crystal & case & method & remark & result \\
\hline
amorphous mixed oxide of indium, gallium and zinc in the atomic proportions 1:1:2 & In atom (neighbours O at 2.12, 2.13, 2.15 and 2.28 Å; nearest metal Zn at 3.02 Å; 3.48 Å from the defect) with the most spin in its sphere at an O vacancy holding one H (charge 0; as H on metal; the missing O was bonded to 1 In, 1 Ga and 2 Zn; nearest metals Zn at 1.9 Å, Ga at 2.0 Å, In at 2.1 Å, Zn at 2.3 Å and Zn at 3.4 Å) & LAK on r2SCAN geometries & a learned potential made the glass; it may ionize in a larger cell; this form is never the stable one in HSE06 & s-projected atomic spin population (PAW sphere) 0.081 electrons; on-site p spin magnetisation within the PAW radius 0.051 electrons; d-orbital spin population in the atom's PAW sphere 0.008 electrons \\
the gas-phase dissociative ionization e⁻ + SiCpH → SiH⁺ + Cp + 2 e⁻ & - & CCSD(T)//ωB97X-D3(BJ) & not checked against measurements & thermochemical threshold Eth(0 K) 10.99 eV \\
one Ga atom on free-standing graphene with a 555-777 divacancy & - & RPBE on r2SCAN+rVV10 geometries & the same calculation in r2SCAN+rVV10 missed its lab check & −ΔE_ads at the most stable site, relative to the free atom 1.82 eV; saddle-point energy for passing through, measured from the free-atom limit 3.90 eV; ΔE at the most stable site, relative to an adatom on the defect-free sheet -1.34 eV; energy relative to an adatom on the pristine sheet at the transition state for passing through 4.38 eV \\
gas-phase dissociative ionization e⁻ + TeH(iPr) → TeH + iPr⁺ + 2 e⁻ & - & ωB97M-V//ωB97X-D3(BJ) & not checked against measurements & thermochemical threshold Eth(0 K) 9.25 eV \\